First-principles data

With MPB, on r2SCAN with the gap of HSE06, we obtain for LiSi2N3 (Cmc2_1) a smallest distance between the centers of two waveguides for 633 nm light of 1171 nm.